First-principles data

[DFT-r2SCAN] gallogermanate bromide sodalite (Na4Ga3Ge3O12Br): electrons per atom (filled shells, Ge 4p) = 1.0, band centre from the valence band top (filled shells, Ge 4p) = -3.32 eV, electrons per atom (filled shells, O 2p) = 5.0, band centre from the valence band top (filled shells, O 2p) = -1.70 eV, electrons per atom (filled shells, Br 4p) = 5.7, band centre from the valence band top (filled shells, Br 4p) = -0.05 eV
[r2SCAN+rVV10] C5H6AuCl2N11 [P-1, #2]: electrons per atom (filled shells, H 1s) = 0.6, band centre from the valence band top (filled shells, H 1s) = -5.46 eV, electrons per atom (filled shells, Cl 3p) = 5.0, band centre from the valence band top (filled shells, Cl 3p) = -4.00 eV